B2 NiGa (Pm-3m, #221) by r2SCAN => density of states within about 0.2 eV of the Fermi energy 0.408 states/eV per atom, Fermi-surface average of vF 7.296 10⁵ m/s
Mn3SnN (Pm-3m, #221), at the lattice parameters of Mn3GaN by PBEsol => density of states within about 0.2 eV of the Fermi energy 0.815 states/eV per atom, spin polarization around the Fermi energy -46.17 %, largest single-site spin moment (m_max) 0.644 μB; vs experiment: unstrained Mn3SnN (T1 tetragonal (c/a > 1)): ordered moment 3.5 μB (for Mn, Mn(III) site, approximate, preliminary data, neutron diffraction)
La2Cu2Ag (P4/mbm) by PBE (remark: doubtful) => density of states within about 0.2 eV of the Fermi energy 0.707 states/eV per atom
FeNiB2 (Amm2, #38), ε_[010] = -1%, uniaxial by AM05 => density of states within about 0.2 eV of the Fermi energy 0.484 states/eV per atom, Fermi-surface average of vF 2.691 10⁵ m/s, spin polarization around the Fermi energy 2.17 %, largest single-site spin moment (m_max) 0.746 μB
HfNbN2 (P-6m2, #187), ε_[11-20] = +1%, uniaxial by PBE => density of states within about 0.2 eV of the Fermi energy 0.361 states/eV per atom, Fermi-surface average of vF 4.463 10⁵ m/s, E_strained − E_unstrained 1.457 meV/atom, σ (uniaxial, tension positive) 4.309 GPa
ZrPtSb2Cl2 (P2/m, #10), at the lattice parameters of ZrPtAs2Cl2 by PBE (remark: doubtful) => density of states within about 0.2 eV of the Fermi energy 0.278 states/eV per atom
Ga2Al2N3As (P3m1, #156), at the lattice parameters of Ga2Al2N3P by PBE => density of states within about 0.2 eV of the Fermi energy 0.151 states/eV per atom
tungsten telluride, 2D form, under an in-plane biaxial strain of +1.6% by WC => density of states within about 0.2 eV of the Fermi energy 0.152 states/eV per atom
ordered PtGe0.25Si0.75 (R3m, #160) by PBE => density of states within about 0.2 eV of the Fermi energy 0.234 states/eV per atom
Hg2Cd (I4/mmm, #139) by LDA => density of states within about 0.2 eV of the Fermi energy 0.301 states/eV per atom, Fermi-surface average of vF 10.73 10⁵ m/s
In2B2N3P (Pmm2, #25) by rSCAN => density of states within about 0.2 eV of the Fermi energy 0.386 states/eV per atom
Pd2CoNi (P3m1, #156), at the lattice parameters of Fe2CoNi by BLYP => density of states within about 0.2 eV of the Fermi energy 1.005 states/eV per atom, Fermi-surface average of vF 3.414 10⁵ m/s, spin polarization around the Fermi energy -62.29 %, largest single-site spin moment (m_max) 1.677 μB
ZrNb3C4 (R-3m, #166), under biaxial strain of +2% in the (0001) plane, other dimensions fixed by PBEsol => density of states within about 0.2 eV of the Fermi energy 0.342 states/eV per atom, E_strained − E_unstrained 18.55 meV/atom, mean biaxial stress (tension positive) 12.92 GPa
Cu5Co3 (P-6m2, #187) by PBE => density of states within about 0.2 eV of the Fermi energy 1.129 states/eV per atom, spin polarization around the Fermi energy -72.03 %, largest single-site spin moment (m_max) 1.655 μB
WTiP2Cl2 (P-6m2, #187), at the lattice parameters of WCrP2Cl2 by r2SCAN => density of states within about 0.2 eV of the Fermi energy 0.666 states/eV per atom
LuNi5 (P6/mmm, #191) by revTPSS => density of states within about 0.2 eV of the Fermi energy 0.890 states/eV per atom, spin polarization around the Fermi energy -31.83 %, largest single-site spin moment (m_max) 0.382 μB